Calculated properties

compound, case, theory, remark, "C 1s binding energy shift relative to C bonded to 2 H, C and Al in gas-phase triethylaluminum [eV]"
(101)-oriented α-cristobalite SiO₂ with a single-silanol surface concentration of 4.9 × 10¹⁴ cm⁻², "C atom (in C2H6Al; bonded to 2 H, C and Al) of the adsorbed product of the step O-AlEt2* → O-AlHEt* + CH2=CH2 (earlier: AlEt3 monomer binds at O-H and loses Et as C2H6), coverage 0.61 per nm²", HSE06 ΔSCF on r²SCAN+rVV10 geometries, not checked against measurements; the product may have lower forms, -0.48